DFT results

Ba₃Ru₄Sn₁₃ in No. 223 was studied in r²SCAN, where its mass density equals 7.73 g/cm3, its formation energy ΔEcp relative to the most competing phases equals 98 meV atom⁻¹, its atomization energy per atom equals 3.98 eV atom⁻¹ and its DOS at the Fermi level equals 0.44 per eV per atom.